Simulation summary

Formula & System & Method & Remark & Result \\
\hline
reduced-density amorphous InGaZnO$_4$ (ρ = 4.75 g cm⁻³) & O atom (bonded to 2 In and 1 Ga; 3.37 Å from the defect) at interstitial H (charge +1; as a hydroxyl; nearest metals In at 2.8 Å, In at 2.8 Å, Ga at 2.8 Å, In at 2.9 Å and Ga at 2.9 Å) & HSE06 on r2SCAN geometries & such values missed their lab check; a learned potential made the glass & quadrupole coupling C_Q of ¹⁷O 4.54 MHz \\
amorphous In-Ga-Zn-O (In:Ga:Zn = 2:1:1) & O atom (bonded to 2 In and 2 Zn at 2.00 to 2.18 Å), quenched sample no. 5, free of defects & HSE06 on r2SCAN geometries & such values missed their lab check; a learned potential made the glass & quadrupole coupling C_Q of ¹⁷O -2.76 MHz \\
amorphous In-Ga-Zn-O (In:Ga:Zn = 1:3:6) & O atom (bonded to 1 Ga and 3 Zn; 2.63 Å from the defect) at an O vacancy (charge 0; the missing O was bonded to 1 Ga and 3 Zn; nearest metals Zn at 2.1 Å, Zn at 2.1 Å, Zn at 2.5 Å, Ga at 2.6 Å and Ga at 3.1 Å) & LAK on r2SCAN geometries & such values missed their lab check; a learned potential made the glass & quadrupole coupling C_Q of ¹⁷O 4.14 MHz \\
amorphous In-Ga-Zn-O (In:Ga:Zn = 5:1:3) & O atom (bonded to 3 In and 1 Zn; 3.53 Å from the defect) at an O vacancy (charge +2; the missing O was bonded to 3 In and 1 Zn; nearest metals Zn at 2.1 Å, In at 2.5 Å, In at 2.8 Å, In at 2.9 Å and Zn at 3.2 Å) & r2SCAN meta-GGA & such values missed their lab check; a learned potential made the glass; includes a lasting rearrangement of the glass & quadrupole coupling C_Q of ¹⁷O -3.16 MHz; field-gradient asymmetry η 0.55 \\
amorphous InZnO_x (In/Zn = 1/1) & O atom (bonded to 3 In; 3.15 Å from the defect) at an O vacancy holding two H (charge 0; as two H on metals; the missing O was bonded to 4 In; nearest metals In at 2.1 Å, In at 2.1 Å, In at 2.3 Å, In at 2.5 Å and In at 3.5 Å) & r2SCAN meta-GGA & such values missed their lab check; a learned potential made the glass; includes a lasting rearrangement of the glass & quadrupole coupling C_Q of ¹⁷O 3.16 MHz; field-gradient asymmetry η 0.83 \\
amorphous In-Ga-Zn-O (In:Ga:Zn = 1:3:2) & O atom (bonded to 2 Ga and 1 Zn at 1.88 to 1.98 Å), quenched sample no. 3, free of defects & r2SCAN meta-GGA & such values missed their lab check; a learned potential made the glass & quadrupole coupling C_Q of ¹⁷O 3.82 MHz; field-gradient asymmetry η 0.37 \\
amorphous In-Ga-Zn-O (In:Ga:Zn = 1:4:1) & O atom (bonded to 2 Ga and 1 Zn; 3.37 Å from the defect) at interstitial H (charge -1; as a hydroxyl; nearest metals Ga at 2.4 Å, Zn at 2.6 Å, In at 2.8 Å, In at 2.9 Å and Ga at 3.2 Å) & HSE06 on r2SCAN geometries & such values missed their lab check; a learned potential made the glass; metals trap two of the electrons, and in HSE06 such forms are almost never as stable as charge +1 & quadrupole coupling C_Q of ¹⁷O 4.47 MHz \\
amorphous In-Ga-Zn-O (In:Ga:Zn = 1:1:2) & O atom (bonded to 2 Ga and 1 Zn; 3.90 Å from the defect) at interstitial H (charge +1; as a hydroxyl; nearest metals Ga at 2.3 Å, Zn at 2.4 Å, Zn at 2.5 Å, Zn at 2.6 Å and In at 3.1 Å) & LAK on r2SCAN geometries & such values missed their lab check; a learned potential made the glass; the sign means little, as η is near 1 & quadrupole coupling C_Q of ¹⁷O 3.54 MHz \\
amorphous In-Ga-Zn-O (In:Ga:Zn = 3:1:2) & O atom (bonded to 3 In and 1 Zn at 1.96 to 2.27 Å), quenched sample no. 1, free of defects & LAK on r2SCAN geometries & such values missed their lab check; a learned potential made the glass & quadrupole coupling C_Q of ¹⁷O -1.06 MHz \\
amorphous InGaO_x (In/Ga = 1/1) & O atom (bonded to 3 Ga; 3.50 Å from the defect) at interstitial H (charge +1; as a hydroxyl; nearest metals Ga at 2.4 Å, In at 2.7 Å, In at 2.8 Å, Ga at 3.1 Å and Ga at 3.3 Å) & HSE06 on r2SCAN geometries & such values missed their lab check; a learned potential made the glass & quadrupole coupling C_Q of ¹⁷O 6.11 MHz \\
amorphous GaZnO_x (Ga/Zn = 1/2) & O atom (bonded to 3 Zn; to 4 Zn without the defect; 2.96 Å from the defect) at interstitial H (charge -1; as H on metal; nearest metals Zn at 1.6 Å, Zn at 1.6 Å, Zn at 2.6 Å, Zn at 2.8 Å and Zn at 3.5 Å) & HSE06 on r2SCAN geometries & such values missed their lab check; a learned potential made the glass; usually not the lowest form at this charge; includes a lasting rearrangement of the glass & quadrupole coupling C_Q of ¹⁷O 4.69 MHz \\
amorphous In-Ga-Zn-O (In:Ga:Zn = 5:1:6) & O atom (bonded to 2 In and 2 Zn; 3.14 Å from the defect) at an O vacancy (charge +2; the missing O was bonded to 2 In and 2 Zn; nearest metals Zn at 2.0 Å, Zn at 2.4 Å, In at 2.4 Å, In at 2.7 Å and Zn at 3.0 Å) & HSE06 on r2SCAN geometries & such values missed their lab check; a learned potential made the glass & quadrupole coupling C_Q of ¹⁷O -3.82 MHz \\
amorphous Ga2O3 & O atom (bonded to 3 Ga; 3.16 Å from the defect) at interstitial H (charge -1; as a hydroxyl; nearest metals Ga at 2.5 Å, Ga at 2.5 Å, Ga at 2.6 Å, Ga at 2.7 Å and Ga at 2.7 Å) & LAK on r2SCAN geometries & such values missed their lab check; a learned potential made the glass; metals trap two of the electrons, and in HSE06 such forms are almost never as stable as charge +1; includes a lasting rearrangement of the glass & quadrupole coupling C_Q of ¹⁷O 4.26 MHz \\
amorphous In-Ga-Zn-O (In:Ga:Zn = 4:1:1) & O atom (bonded to 3 In and 1 Ga; 3.11 Å from the defect) at interstitial H (charge -1; as H on metal; nearest metals In at 1.9 Å, In at 2.2 Å, In at 2.5 Å, In at 2.6 Å and Zn at 3.2 Å) & LAK on r2SCAN geometries & such values missed their lab check; a learned potential made the glass; usually not the lowest form at this charge; includes a lasting rearrangement of the glass & quadrupole coupling C_Q of ¹⁷O -2.82 MHz \\
amorphous In-Ga-Zn-O (In:Ga:Zn = 2:2:1) & O atom (bonded to 1 In and 2 Ga at 1.83 to 2.12 Å), quenched sample no. 4, free of defects & HSE06 on r2SCAN geometries & such values missed their lab check; a learned potential made the glass & quadrupole coupling C_Q of ¹⁷O 5.05 MHz \\
amorphous InZnO_x (In/Zn = 1/5) & O atom (bonded to 2 In and 3 Zn; 3.76 Å from the defect) at interstitial H (charge +1; as a hydroxyl; nearest metals Zn at 2.4 Å, Zn at 2.5 Å, Zn at 2.5 Å, Zn at 2.6 Å and Zn at 2.7 Å) & HSE06 on r2SCAN geometries & such values missed their lab check; a learned potential made the glass; includes a lasting rearrangement of the glass & quadrupole coupling C_Q of ¹⁷O -1.56 MHz \\
amorphous In-Ga-Zn oxide (In:Ga:Zn = 1:2:1) & O atom (bonded to 3 Ga; 2.98 Å from the defect) at an O vacancy (charge 0; the missing O was bonded to 2 Ga and 1 Zn; nearest metals Ga at 1.5 Å, Ga at 1.6 Å, Zn at 2.1 Å, Zn at 3.4 Å and Ga at 3.5 Å) & LAK on r2SCAN geometries & such values missed their lab check; a learned potential made the glass & quadrupole coupling C_Q of ¹⁷O 4.17 MHz \\
amorphous InGaO_x (In/Ga = 3/1) & O atom (bonded to 4 In at 2.16 to 2.34 Å), quenched sample no. 4, free of defects & r2SCAN with semicore states & such values missed their lab check; a learned potential made the glass; the sign means little, as η is near 1 & quadrupole coupling C_Q of ¹⁷O 1.58 MHz \\
amorphous In-Ga-Zn-O (In:Ga:Zn = 1:1:4) & O atom (bonded to 1 In, 1 Ga and 2 Zn; 3.22 Å from the defect) at an O vacancy (charge 0; the missing O was bonded to 1 Ga and 2 Zn; nearest metals Ga at 1.5 Å, Zn at 1.7 Å, Zn at 1.7 Å, Zn at 3.4 Å and Zn at 3.4 Å) & HSE06 on r2SCAN geometries & such values missed their lab check; a learned potential made the glass & quadrupole coupling C_Q of ¹⁷O -2.46 MHz \\
amorphous InZnO_x (In/Zn = 1/3) & O atom (bonded to 1 In and 3 Zn; 3.94 Å from the defect) at an O vacancy holding one H (charge +1; as H on metal; the missing O was bonded to 1 In and 3 Zn; nearest metals Zn at 1.9 Å, In at 2.1 Å, Zn at 2.3 Å, Zn at 2.8 Å and Zn at 3.2 Å) & LAK on r2SCAN geometries & such values missed their lab check; a learned potential made the glass & quadrupole coupling C_Q of ¹⁷O 2.78 MHz \\
amorphous In-Ga-Zn-O (In:Ga:Zn = 2:3:1) & O atom (bonded to 1 In and 2 Ga; 2.70 Å from the defect) at an O vacancy holding one H (charge +1; as H on metal; the missing O was bonded to 2 In and 1 Ga; nearest metals Ga at 1.7 Å, In at 2.1 Å, In at 3.3 Å, In at 3.5 Å and Ga at 3.6 Å) & r2SCAN meta-GGA & such values missed their lab check; a learned potential made the glass & quadrupole coupling C_Q of ¹⁷O 3.06 MHz; field-gradient asymmetry η 0.54 \\
amorphous In-Ga-Zn-O (In:Ga:Zn = 2:1:2) & O atom (bonded to 1 In and 2 Ga; 2.96 Å from the defect) at an O vacancy (charge 0; the missing O was bonded to 1 In, 1 Ga and 1 Zn; nearest metals Ga at 1.6 Å, Zn at 1.6 Å, In at 2.0 Å, In at 3.5 Å and Ga at 3.6 Å) & HSE06 on r2SCAN geometries & such values missed their lab check; a learned potential made the glass & quadrupole coupling C_Q of ¹⁷O -3.60 MHz \\
amorphous In-Ga-Zn-O (In:Ga:Zn = 4:2:3) & O atom (bonded to 3 In and 1 Zn; 2.64 Å from the defect) at an O vacancy holding one H (charge -1; as H on metal; the missing O was bonded to 3 In; nearest metals In at 1.7 Å, In at 2.1 Å, In at 2.3 Å, Ga at 3.0 Å and Zn at 3.1 Å) & r2SCAN meta-GGA & such values missed their lab check; a learned potential made the glass; it may ionize in a larger cell; metals trap two of the electrons, and in HSE06 such forms are almost never as stable as charge +1 & quadrupole coupling C_Q of ¹⁷O -2.03 MHz; field-gradient asymmetry η 0.79 \\
amorphous GaZnO_x (Ga/Zn = 5/1) & O atom (bonded to 3 Ga; 3.10 Å from the defect) at an O vacancy holding one H (charge -1; as H on metal; the missing O was bonded to 3 Ga; nearest metals Ga at 1.5 Å, Ga at 1.7 Å, Ga at 2.1 Å, Ga at 3.2 Å and Ga at 3.4 Å) & r2SCAN meta-GGA & such values missed their lab check; a learned potential made the glass; metals trap two of the electrons, and in HSE06 such forms are almost never as stable as charge +1 & quadrupole coupling C_Q of ¹⁷O 5.95 MHz; field-gradient asymmetry η 0.71 \\
amorphous GaZnO_x (Ga/Zn = 1/5) & O atom (bonded to 1 Ga and 2 Zn; 3.18 Å from the defect) at an O vacancy holding one H (charge +1; as H on metal; the missing O was bonded to 1 Ga and 3 Zn; nearest metals Zn at 1.5 Å, Zn at 2.1 Å, Zn at 2.1 Å, Ga at 2.4 Å and Zn at 3.4 Å) & LAK on r2SCAN geometries & such values missed their lab check; a learned potential made the glass & quadrupole coupling C_Q of ¹⁷O 5.27 MHz \\